Simulation summary

With LDA, we obtain for a 2D sheet of triclinic Bi3Sb3S4Te5 (P1, no. 1) (2 monolayers) (remark: doubtful: the gap is so narrow that the bands may be inverted) a mean electron mass of 0.12 m_e.
Calculations on monoclinic InRhBr6 (indium rhodium bromide) (C2, no. 5) with HSE06+D3 yield a mean electron mass of 1.85 m_e.
With rVV10, we obtain for monoclinic Pt2ZrS2Se4 (Cm, no. 8) a mean electron mass of 0.36 m_e.
Calculations on monoclinic LuO2 (lutetium oxide) (C2/m, no. 12) with PBEsol (remark: doubtful) yield a mean electron mass of 2.28 m_e.
Calculations on hexagonal zirconium diselenide (ZrSe2) (P6_3mc, no. 186) with r²SCAN+rVV10 yield a mean electron mass of 0.60 m_e.
With rev-vdW-DF2, we obtain for monoclinic Sn2Pt3SeS9 (Cm, no. 8) (remark: doubtful) a mean electron mass of 0.84 m_e.
With MS1, we obtain for orthorhombic NaCN4H3O (Pmma, no. 51) a mean electron mass of 2.26 m_e.
Calculations on monoclinic Ca4O3F2 (C2/m, no. 12) with PBEsol yield a mean electron mass of 0.52 m_e.
With PBEsol, we obtain for rhombohedral SrMg2V2O8 (strontium magnesium vanadium oxide) (R3m, no. 160) a mean electron mass of 3.70 m_e.
With LDA, we obtain for monoclinic Sn6Pb2Se7S (Cm, no. 8) a mean electron mass of 0.20 m_e.
With HSE06, we obtain for rhombohedral InBiTe2 (indium bismuth telluride) (R3m, no. 160) (remark: doubtful) a mean electron mass of 0.22 m_e.
With rSCAN, we obtain for monoclinic ZrMoWO8 (zirconium molybdenum tungsten oxide) (Cm, no. 8) a mean electron mass of 0.89 m_e.